| crystal | space group | case | method | remark | result |
|---|---|---|---|---|---|
| AuAlTeSe | P4mm | - | rVV10 | - | average DOS within approximately ±0.2 eV of the Fermi level 0.251 states/eV per atom |
| HgZnSeTe | P-4m2 | - | HSE06 hybrid DFT | - | calculated Eg (direct) 0.722 eV |
| C11H17NO3 | P1 | under uniaxial strain of +1.5% in the [001] direction | rVV10 | doubtful | harmonic mean of the directional hole effective masses 4.529 m_e |
| In6BAsP2Sb4 | Cm | - | HSE06 hybrid DFT | - | calculated Eg (direct) 0.166 eV |
| Sc4BiS3 | I4/mmm | under uniaxial strain of -1% in the [110] direction | r2SCAN meta-GGA | - | average DOS within approximately ±0.2 eV of the Fermi level 0.469 states/eV per atom; ΔE vs. the undeformed cell 0.688 meV/atom; uniaxial tensile stress (negative in compression) -1.036 GPa |
| B2 PdIn | - | (111) plane strained biaxially by -1.5% | WC | - | average DOS within approximately ±0.2 eV of the Fermi level 0.354 states/eV per atom; Fermi-surface average of vF 9.907 10⁵ m/s |
| Rh4PtSi2 | R-3m | - | MACE-MPA-0 (machine-learned potential) | - | Voigt–Reuss–Hill shear modulus 31.59 GPa; VRH Young's modulus 90.09 GPa; elastic stiffness constant C11 284.7 GPa; elastic stiffness constant C12 256.6 GPa; elastic stiffness constant C13 160.8 GPa; elastic stiffness constant C33 202.2 GPa |
| CaCo2Sn7 | I4/mmm | - | HSE06 hybrid DFT | - | calculated energy gap 0.0 eV |